At the LDA level, InGa7Se6S2 in P3m1, trigonal shows a reciprocal of the direction-averaged inverse hole effective mass of 0.247 mₑ.

According to mBEEF, Na2GaAlO4 in I-4 (remark: doubtful) has a reciprocal of the direction-averaged inverse hole effective mass of 3.241 mₑ.

According to r2SCAN, Cs2ZnSnTe4 in I-42m has a reciprocal of the direction-averaged inverse hole effective mass of 0.569 mₑ.

At the PBEsol level, CsRb2InBrCl3 in Pm, monoclinic (remark: doubtful) shows a reciprocal of the direction-averaged inverse hole effective mass of 2.052 mₑ.

According to PBEsol, NaHgSbO4 in I-4, tetragonal (remark: doubtful) has a reciprocal of the direction-averaged inverse hole effective mass of 5.750 mₑ.

According to r²SCAN+D3(BJ)-ATM, SrPtSO6 in P312, trigonal has a reciprocal of the direction-averaged inverse hole effective mass of 3.456 mₑ.

According to HISS, Mg2Sc2MoWO8 in C2/m (remark: not the ground state; doubtful) has a reciprocal of the direction-averaged inverse hole effective mass of 1.129 mₑ.

At the TASK level, KNa2CdH5 in Immm, orthorhombic shows a reciprocal of the direction-averaged inverse hole effective mass of 0.604 mₑ.

At the r²SCAN-L level, Mg6BeSe3Te4 in R3m shows a reciprocal of the direction-averaged inverse hole effective mass of 0.615 mₑ.

At the r2SCAN level, GaAl5PAs5 in P3m1, trigonal shows a reciprocal of the direction-averaged inverse hole effective mass of 0.297 mₑ.

At the PBEsol level, Cs3Au2Br in P4/mmm, tetragonal shows a reciprocal of the direction-averaged inverse hole effective mass of 0.323 mₑ, a polycrystalline shear modulus in the Voigt-Reuss-Hill approximation of 8.90 GPa, an E_VRH of 22.31 GPa, an elastic stiffness constant C11 of 25.48 GPa and an elastic stiffness constant C12 of 9.90 GPa.

According to PBEsol, BaZnAsH in P3m1 (remark: doubtful: two programs disagree under PBEsol) has a reciprocal of the direction-averaged inverse hole effective mass of 1.084 mₑ.

According to LDA, Na3Sr3AsSb2 in P-62m, hexagonal has a reciprocal of the direction-averaged inverse hole effective mass of 0.206 mₑ.

According to r2SCAN, Mo3Se3S2Te in P1, triclinic has a reciprocal of the direction-averaged inverse hole effective mass of 0.518 mₑ.

According to v2-sregTM, CdZn3Se3Te in R3m, rhombohedral has a reciprocal of the direction-averaged inverse hole effective mass of 0.272 mₑ.

At the MGGAC level, TlCdAsCl6 in P312 shows a reciprocal of the direction-averaged inverse hole effective mass of 1.222 mₑ.

According to optPBE-vdW, KLa2FeO6 in R-3, rhombohedral has a reciprocal of the direction-averaged inverse hole effective mass of 2.148 mₑ and a largest on-site spin moment of 2.358 Bohr magnetons.

According to PBEsol, BaSrSi8O18 in P312 has a reciprocal of the direction-averaged inverse hole effective mass of 2.042 mₑ, a polycrystalline shear modulus in the Voigt-Reuss-Hill approximation of 73.42 GPa, an E_VRH of 187.3 GPa, a highest Γ-point phonon frequency of the simulation cell of 1145 cm⁻¹, a ΔH_mix relative to BaSi4O9 (P-6c2) and SrSi4O9 (P-6c2) of 1.430 meV per atom and a Poisson's ratio (Voigt–Reuss–Hill average) of 0.275.

At the r²SCAN+rVV10 level, GeGaSbSe in P3m1, trigonal shows a reciprocal of the direction-averaged inverse hole effective mass of 0.232 mₑ.

At the optB88-vdW level, Rb4TeSeS4 in Cm, monoclinic shows a reciprocal of the direction-averaged inverse hole effective mass of 1.692 mₑ.

According to SOGGA, CaZnCl4 in I41/a (remark: doubtful) has a reciprocal of the direction-averaged inverse hole effective mass of 1.489 mₑ.

At the HISS level, MgHg2ZnSeTe3 in Cm, monoclinic shows a reciprocal of the direction-averaged inverse hole effective mass of 0.231 mₑ and a ΔH_mix relative to Mg3ZnSeTe3 (Cm) and Hg3ZnSeTe3 (Cm) of -1.784 meV per atom.

At the r2SCAN level, Sr2LaBiO6 in R-3, rhombohedral shows a reciprocal of the direction-averaged inverse hole effective mass of 1.654 mₑ.

At the PBEsol level, Rb2MnF5Br in I4mm, tetragonal (remark: doubtful) shows a reciprocal of the direction-averaged inverse hole effective mass of 3.103 mₑ.

At the r²SCAN+D3(BJ)-ATM level, lithium hexafluoroantimonate(V) in Fm-3m, cubic (remark: doubtful) shows a reciprocal of the direction-averaged inverse hole effective mass of 3.040 mₑ.

At the r2SCAN level, HgGa4As4Se in R3m, rhombohedral shows a reciprocal of the direction-averaged inverse hole effective mass of 0.099 mₑ.

At the optB88-vdW level, Na2PdPtP2S8 in Fmmm shows a reciprocal of the direction-averaged inverse hole effective mass of 1.579 mₑ and a ΔH_mix relative to NaPdPS4 (I4/mcm) and NaPtPS4 (I4/mcm) of -0.153 meV per atom.

According to TASK, BaHfAs2O8 in C2/m, monoclinic (remark: doubtful) has a reciprocal of the direction-averaged inverse hole effective mass of 3.820 mₑ.

According to r2SCAN, AgAuAl2S4 in I-4, tetragonal (remark: doubtful) has a reciprocal of the direction-averaged inverse hole effective mass of 0.943 mₑ.

At the r²SCAN+D4 level, RbLiCdSeS in C2221, orthorhombic shows a reciprocal of the direction-averaged inverse hole effective mass of 0.780 mₑ.

At the LDA level, Li2SiSe3 in Cc, monoclinic (remark: doubtful) shows a reciprocal of the direction-averaged inverse hole effective mass of 0.643 mₑ.

At the TASK level, Bi3SbS3Te3 in Pm shows a reciprocal of the direction-averaged inverse hole effective mass of 0.331 mₑ.